{"compound": "RbCuGaSb₂O₈", "space_group": "P4₂/m, No. 84", "method": "HSE06 hybrid DFT", "calculated smallest valence-to-conduction band separation at the same k-point [eV]": 2.90}
{"compound": "InGeF₇", "space_group": "P1̄, No. 2", "method": "r2SCAN meta-GGA", "volumetric mass density [g/cm3]": 4.88, "E_compound − E_competing phases [meV/atom]": -36, "cohesive energy [eV/atom]": 4.07}